Simulation summary

Compound, Space group, Theory, Result
Mn2NiMoO6, R3, SOGGA11, density of states within about 0.2 eV of the Fermi energy 0.513 states/eV per atom; spin polarization P close to the Fermi level -61.09 %; highest spin magnetic moment among all atomic sites 4.027 Bohr magnetons
Ga1 In3 N3 Sb1, "Amm2, orthorhombic", r2SCAN+SOC, density of states within about 0.2 eV of the Fermi energy 0.104 states/eV per atom